First-principles data

Calculations on Ti₂Pd₂Sn [R3̄m] with PBEsol yield a density of states within about 0.2 eV of the Fermi level of 0.979 states/eV per atom, a spin polarisation near the Fermi level of 28.26 %, a shear modulus (Hill average) of 27.35 GPa, a Young's modulus (Hill average) of 77.35 GPa, an elastic constant C11 of 238.1 GPa and an elastic constant C12 of 126.3 GPa.